Experiment gives CuBr (F-43m) a density of 5.05 g/cm³. Calculations on γ-CuBr (space group F-43m) with r2SCAN-L yield a D_calc of 5.22 g/cm³.

With r2SCAN+rVV10, we obtain for Bi2NbO5 (space group P2/m) a D_calc of 7.73 g/cm³, a signed distance to the hull of all other phases (positive above) of 210 meV per atom and a crystal binding energy relative to isolated atoms of 5.11 eV per atom.

With r2SCAN+rVV10, we obtain for Ag4WTe4 (space group P-1) a D_calc of 8.64 g/cm³, a signed distance to the hull of all other phases (positive above) of 29 meV per atom, a crystal binding energy relative to isolated atoms of 3.52 eV per atom and a density of states at the Fermi energy of 0.15 per eV per atom.

With r2SCAN, we obtain for TiRu3B2 (space group Pm) a D_calc of 9.05 g/cm³, a signed distance to the hull of all other phases (positive above) of -8 meV per atom, a crystal binding energy relative to isolated atoms of 6.56 eV per atom and a density of states at the Fermi energy of 0.23 per eV per atom.

Measurements on ZrTiO4 (orthorhombic, Pbcn) find a density of 5.15 g/cm³ (theoretical density from unit cell). Calculations on ZrTiO4 (space group P2/c) with r2SCAN yield a D_calc of 4.37 g/cm³, a signed distance to the hull of all other phases (positive above) of 50 meV per atom and a crystal binding energy relative to isolated atoms of 7.11 eV per atom.

Calculations on Ho4Ga2AlSi2 (space group C2/m) with r2SCAN yield a D_calc of 7.62 g/cm³, a signed distance to the hull of all other phases (positive above) of 47 meV per atom and a density of states at the Fermi energy of 0.46 per eV per atom.

With r2SCAN+rVV10, we obtain for ZrTaV2Se6 (space group P3) a D_calc of 6.72 g/cm³, a crystal binding energy relative to isolated atoms of 5.17 eV per atom and a density of states at the Fermi energy of 0.411 per eV per atom.

Calculations on ZnSn2Sb2 (space group Cmc21) with r2SCAN+rVV10 yield a D_calc of 5.71 g/cm³, a signed distance to the hull of all other phases (positive above) of 19 meV per atom, a crystal binding energy relative to isolated atoms of 2.89 eV per atom and a density of states at the Fermi energy of 0.01 per eV per atom.

With r2SCAN, we obtain for PtAu2O5 (space group P21/m) a D_calc of 10.27 g/cm³, a signed distance to the hull of all other phases (positive above) of 85 meV per atom and a crystal binding energy relative to isolated atoms of 3.58 eV per atom.

Calculations on Mg19C2N8TeS2 (space group P63/mmc) with r2SCAN yield a D_calc of 2.85 g/cm³ and a crystal binding energy relative to isolated atoms of 3.76 eV per atom.

With r2SCAN, we obtain for FeGe (space group F-43m) (spin-paired calculation) a D_calc of 5.93 g/cm³ and a crystal binding energy relative to isolated atoms of 3.10 eV per atom.

With r2SCAN, we obtain for SmAgUO5 (space group P21/c) a D_calc of 7.96 g/cm³.